DFT results

- tetragonal LiNaS in P4/nmm, No. 129: HSE06 calculated band gap 4.22 eV
- tetragonal KRb₃S₂ in P4̄m2, No. 115: DD-PBE0 calculated band gap 4.21 eV
- monoclinic Hg₂Cd₄S₃TeSe₂ in Cm, No. 8, -2.4% (001) biaxial strain: HISS calculated band gap 0.96 eV
- trigonal WZrBaO₆ in P312, No. 149: LDA calculated band gap 3.36 eV
- Cd2Hg2ZnSe5 in Imm2: MS-PBEl (remark: doubtful: the gap is so narrow that the bands may be crossed or inverted) calculated band gap 0.10 eV
- cubic Sn₆Zr in Fm3̄m, No. 225, cell parameters taken from ZrIn₆: rSCAN calculated band gap 0.00 eV
- LT-PtTiGe, +1.5% (110) biaxial strain: evGW0@r2SCAN calculated band gap 1.23 eV
- InGaAl2N4 in R-3m, at 5 GPa: mBJ calculated band gap 3.60 eV